theta-alumina, vacancy–H defect pair (V(O)–Hᵢ), charge -1, at a 3-fold site of O, Cs symmetry, atom: the defect's H, with 2 Al as neighbours by r²SCAN -> Al–H–Al bond angle 105 degrees